DFT-r2SCAN predicts that InAuO2 (No. 166) has a volume of 14.8 Å³ per atom. DFT-r2SCAN gives Hf3PbNa2O8 (No. 160) a volume of 14.9 Å³ per atom.